Calculations on BaPdInSi2 in I4mm with PBEsol yield a bulk modulus of 77 GPa.